crystal, case, method, remark, bulk-normalized out-of-plane polarization at the film's midplane [%]
shorted MFM capacitor with a Pca21 Hf0.5Zr0.5O2(001) ferroelectric layer and LaNiO3(001) electrodes (NiO2 termination), "8 cation planes thick, ordered alloy, cubic perovskite LaNiO3 strained to fit the film, abrupt single-domain model, polarization counted from cubic fluorite", r²SCAN+rVV10, "not checked against measurements; the electrode is strained by up to 6.2%; an electrode reconstructed; a band edge is near the Fermi level in r2SCAN+rVV10, so carriers may spill into the film", 95